| compound | space group | system | theory | remark | result |
|---|---|---|---|---|---|
| sphalerite zinc(II) selenide | - | vacancy–vacancy defect pair (V(Se)–V(Se)), minimum-energy configuration at every charge state | HSE06 | not checked against measurements | lowest of the three principal elastic dipole components, charge +2, Fermi level pinned to the VBM (positive = lattice dilation) -1.1 eV; median eigenvalue of P_ij for q = +2 and E_F = E_v (positive = lattice expansion) 5.4 eV; P_max(q = +2, E_F = E_VBM), largest eigenvalue of the elastic dipole tensor (positive = expansion) 6.4 eV |
| wurtzite aluminum nitride | P6_3mc | Y–Be defect pair (Y(Al)–Be(Al)), minimum-energy configuration at every charge state | HSE06 | not checked against measurements | minimum principal component of the elastic dipole tensor for q = 0 (positive = expansive) 6.1 eV; middle principal value of the elastic dipole tensor P_ij at q = 0 (positive = expands the crystal) 8.5 eV; largest principal value of the elastic dipole tensor in charge state 0 (positive for lattice expansion) 12.8 eV |
| α-quartz SiO2 | P3221 | Zr on Si's site next to interstitial O, in its lowest form at each charge | r2SCAN | depends on the cell's size; not checked against measurements | lowest of the three principal elastic dipole components, charge -2, Fermi level pinned to the VBM (positive = lattice dilation) 0.7 eV; median eigenvalue of P_ij for q = -2 and E_F = E_v (positive = lattice expansion) 8.3 eV; P_max(q = -2, E_F = E_VBM), largest eigenvalue of the elastic dipole tensor (positive = expansion) 18.6 eV |
| 4H-SiC | P63mc | N on C's site next to N on C's site, in its lowest form at each charge | DD-r2SCAN | the pair may not be bound; not checked against measurements | lowest of the three principal elastic dipole components, charge +1, Fermi level pinned to the VBM (positive = lattice dilation) -12.3 eV; median eigenvalue of P_ij for q = +1 and E_F = E_v (positive = lattice expansion) -7.2 eV; P_max(q = +1, E_F = E_VBM), largest eigenvalue of the elastic dipole tensor (positive = expansion) -0.7 eV |
| zircon-type ZrSiO4 | - | Fe interstitial, at the global minimum of its migration energy profile | HSE06 | the supercell may bias an open shell's anisotropy; not checked against measurements | lowest of the three principal elastic dipole components, charge +3, Fermi level pinned to the VBM (positive = lattice dilation) 13.1 eV; median eigenvalue of P_ij for q = +3 and E_F = E_v (positive = lattice expansion) 13.4 eV; P_max(q = +3, E_F = E_VBM), largest eigenvalue of the elastic dipole tensor (positive = expansion) 23.3 eV |
| germanium-I | - | Sn–S defect pair (Sn(Ge)–S(Ge)), minimum-energy configuration at every charge state | r2SCAN | - | lowest of the three principal elastic dipole components, charge +1, Fermi level pinned to the VBM (positive = lattice dilation) 4.6 eV; median eigenvalue of P_ij for q = +1 and E_F = E_v (positive = lattice expansion) 8.8 eV; P_max(q = +1, E_F = E_VBM), largest eigenvalue of the elastic dipole tensor (positive = expansion) 8.8 eV |
| rutile stannic oxide | - | vanadium atom occupying a Sn lattice site, minimum-energy configuration at every charge state | r2SCAN | not checked against measurements | lowest of the three principal elastic dipole components, charge +1, Fermi level pinned to the VBM (positive = lattice dilation) -14.6 eV; median eigenvalue of P_ij for q = +1 and E_F = E_v (positive = lattice expansion) -12.5 eV; P_max(q = +1, E_F = E_VBM), largest eigenvalue of the elastic dipole tensor (positive = expansion) -7.3 eV |
| sapphire (aluminium oxide) | - | Zr–Ga defect pair (Zr(Al)–Ga(Al)), minimum-energy configuration at every charge state | HSE06 | not checked against measurements | lowest of the three principal elastic dipole components, charge +1, Fermi level pinned to the VBM (positive = lattice dilation) 20.8 eV; median eigenvalue of P_ij for q = +1 and E_F = E_v (positive = lattice expansion) 20.8 eV; P_max(q = +1, E_F = E_VBM), largest eigenvalue of the elastic dipole tensor (positive = expansion) 23.0 eV |
| zincblende indium(III) phosphide | - | N–Be defect pair (N(P)–Be(In)), minimum-energy configuration at every charge state | DD-r2SCAN | the pair may not be bound | lowest of the three principal elastic dipole components, charge -1, Fermi level pinned to the VBM (positive = lattice dilation) -24.3 eV; median eigenvalue of P_ij for q = -1 and E_F = E_v (positive = lattice expansion) -21.0 eV; P_max(q = -1, E_F = E_VBM), largest eigenvalue of the elastic dipole tensor (positive = expansion) -21.0 eV |
| rhombohedral LaAlO3 | R-3c | Mg on Al's site next to Si on Al's site, in its lowest form at each charge | HSE06 | rough, as the host's stress is far from linear; not checked against measurements | minimum principal component of the elastic dipole tensor for q = 0 (positive = expansive) 2.3 eV; middle principal value of the elastic dipole tensor P_ij at q = 0 (positive = expands the crystal) 2.6 eV; largest principal value of the elastic dipole tensor in charge state 0 (positive for lattice expansion) 3.7 eV |
| ZB gallium(III) arsenide | - | Sn–O defect pair (Sn(Ga)–O(As)), minimum-energy configuration at every charge state | DD-r2SCAN | the pair may not be bound | lowest of the three principal elastic dipole components, charge +2, Fermi level pinned to the VBM (positive = lattice dilation) -3.6 eV; median eigenvalue of P_ij for q = +2 and E_F = E_v (positive = lattice expansion) -3.0 eV; P_max(q = +2, E_F = E_VBM), largest eigenvalue of the elastic dipole tensor (positive = expansion) 7.1 eV |
| sinoite (disilicon dinitride oxide) | - | Ni interstitial, at the global minimum of its migration energy profile | DD-r2SCAN | a rival form or path lies close; not checked against measurements | minimum principal component of the elastic dipole tensor for q = 0 (positive = expansive) -2.2 eV; middle principal value of the elastic dipole tensor P_ij at q = 0 (positive = expands the crystal) 0.1 eV; largest principal value of the elastic dipole tensor in charge state 0 (positive for lattice expansion) 1.3 eV |